DFT results

When B2 Ta3 (P4/mbm, tetragonal) is calculated with r²SCAN, the net magnetization is 0.00 Bohr magnetons per atom.

When olivine-type CaYGaO₄ is calculated with r²SCAN, the net magnetization is 0.00 Bohr magnetons per atom.

When Dy3 Se2 (R-3m, rhombohedral) is calculated with r2SCAN+rVV10 (remark: 4f moments left out), the net magnetization is 0.20 Bohr magnetons per atom.

When Ge1 N4 Si1 Zn2 (P2₁, monoclinic) is calculated with r²SCAN, the net magnetization is 0.00 Bohr magnetons per atom.

We ran r2SCAN+rVV10 on As4 Cd1 In4 Se1 (Cm, monoclinic) and found that its net magnetization is 0.00 Bohr magnetons per atom.

We ran r²SCAN on LiGaSi (F-43m) and found that its net magnetization is 0.00 Bohr magnetons per atom.

We ran HSE on Al4 C3 (P6₃mc, hexagonal) and found that its net magnetization is 0.00 Bohr magnetons per atom.

When Li1 O2 Ru1 (C2/m, monoclinic) is calculated with r²SCAN, the net magnetization is 0.00 Bohr magnetons per atom.